With r2SCAN+U, we obtain for AgNiF<sub>4</sub> (Cmmm, #65) a mean Bader basin volume (Ag) of 14.8 Å³, a mean Bader basin volume (Ni) of 8.9 Å³ and a mean Bader basin volume (F) of 13.3 Å³.
With r2SCAN meta-GGA, we obtain for Sc6Zn5Ga (Cmmm) a mean Bader basin volume (Sc) of 12.3 Å³, a mean Bader basin volume (Zn) of 24.2 Å³ and a mean Bader basin volume (Ga) of 27.1 Å³.
With r2SCAN+rVV10, we obtain for Ba<sub>5</sub>Sb<sub>2</sub>O<sub>2</sub> (C2/m, #12) a mean Bader basin volume (Ba) of 29.6 Å³, a mean Bader basin volume (Sb) of 59.1 Å³ and a mean Bader basin volume (O) of 17.7 Å³.
With r2SCAN meta-GGA, we obtain for ordered LaIn<sub>0.75</sub>Ga<sub>0.25</sub> (Pmm2, #25) a mean Bader basin volume (La) of 27.9 Å³, a mean Bader basin volume (In) of 37.2 Å³ and a mean Bader basin volume (Ga) of 32.8 Å³.
With r2SCAN meta-GGA, we obtain for ZrMnSb<sub>2</sub> (C2/m, #12) a mean Bader basin volume (Zr) of 16.1 Å³, a mean Bader basin volume (Mn) of 15.2 Å³ and a mean Bader basin volume (Sb) of 31.8 Å³.
With r2SCAN meta-GGA, we obtain for Cs<sub>2</sub>Ca<sub>2</sub>P<sub>6</sub>O<sub>18</sub>·2H<sub>2</sub>O (P2<sub>1</sub>/c, #14) a mean Bader basin volume (Cs) of 37.5 Å³, a mean Bader basin volume (Ca) of 12.1 Å³, a mean Bader basin volume (H) of 2.2 Å³, a mean Bader basin volume (P) of 2.9 Å³ and a mean Bader basin volume (O) of 18.0 Å³.
Calculations on Ra<sub>2</sub>OsO<sub>6</sub> (Fm-3m, #225) with r2SCAN meta-GGA yield a mean Bader basin volume (Ra) of 26.0 Å³, a mean Bader basin volume (Os) of 8.5 Å³ and a mean Bader basin volume (O) of 14.5 Å³.
With r2SCAN+rVV10, we obtain for C<sub>8</sub>H<sub>8</sub>Cl<sub>3</sub>N<sub>3</sub>O<sub>4</sub>S<sub>2</sub> (P-1, #2) a mean Bader basin volume (C) of 9.2 Å³, a mean Bader basin volume (H) of 4.3 Å³, a mean Bader basin volume (O) of 17.9 Å³, a mean Bader basin volume (N) of 14.4 Å³, a mean Bader basin volume (S) of 5.5 Å³ and a mean Bader basin volume (Cl) of 29.3 Å³.
With r2SCAN+U, we obtain for MgMn<sub>2</sub>Fe<sub>2</sub>(PO<sub>4</sub>)<sub>4</sub> (P1, #1) a mean Bader basin volume (Mg) of 4.8 Å³, a mean Bader basin volume (Mn) of 9.6 Å³, a mean Bader basin volume (Fe) of 9.3 Å³, a mean Bader basin volume (P) of 2.8 Å³ and a mean Bader basin volume (O) of 14.9 Å³.
Calculations on HgSe (Pm-3n, #223) with r2SCAN+rVV10 yield a mean Bader basin volume (Hg) of 28.7 Å³ and a mean Bader basin volume (Se) of 32.8 Å³.
Calculations on C9H4BrN3S2 (P21/c) with r2SCAN+rVV10 yield a mean Bader basin volume (C) of 9.9 Å³, a mean Bader basin volume (H) of 6.3 Å³, a mean Bader basin volume (N) of 15.4 Å³, a mean Bader basin volume (S) of 22.4 Å³ and a mean Bader basin volume (Br) of 35.2 Å³.
Calculations on NaCaPuCl<sub>6</sub> (P-31c, #163) with r2SCAN+U yield a mean Bader basin volume (Na) of 10.2 Å³, a mean Bader basin volume (Ca) of 13.2 Å³, a mean Bader basin volume (Pu) of 20.5 Å³ and a mean Bader basin volume (Cl) of 35.5 Å³.
With r2SCAN meta-GGA, we obtain for VGa<sub>12</sub>Al<sub>6</sub> (R-3, #148) a mean Bader basin volume (V) of 12.8 Å³, a mean Bader basin volume (Ga) of 20.5 Å³ and a mean Bader basin volume (Al) of 12.8 Å³.
Calculations on monoclinic C₂H₃AgN₆O₂ (P2₁/c, #14) with r2SCAN+rVV10 yield a mean Bader basin volume (Ag) of 18.0 Å³, a mean Bader basin volume (C) of 6.9 Å³, a mean Bader basin volume (O) of 12.8 Å³, a mean Bader basin volume (N) of 10.3 Å³ and a mean Bader basin volume (H) of 5.5 Å³.
Calculations on CsTlSnS<sub>3</sub> (P-1, #2) with r2SCAN+rVV10 yield a mean Bader basin volume (Cs) of 38.3 Å³, a mean Bader basin volume (Tl) of 33.0 Å³, a mean Bader basin volume (Sn) of 18.4 Å³ and a mean Bader basin volume (S) of 34.4 Å³.
With r2SCAN meta-GGA, we obtain for Er<sub>4</sub>YAl<sub>15</sub> (R-3m, #166) a mean Bader basin volume (Er) of 16.4 Å³, a mean Bader basin volume (Y) of 16.0 Å³ and a mean Bader basin volume (Al) of 19.6 Å³.